Compound; Symmetry; Method; Result
Al2Au8Cu3; C2/m; DFT-r2SCAN; ρλ along the worst axis 18.7 ×10⁻¹⁶ Ω m²
NiO8P2Ti; P21/m; r²SCAN+U; net magnetic moment μ 0.00 Bohr magnetons per atom
Cl6MoRb; C2/c; DFT-HSE06; calculated minimum direct band gap 1.29 eV
kappa-phase BRe4Zr9; -; DFT-r2SCAN; ρλ along the worst axis 42.4 ×10⁻¹⁶ Ω m²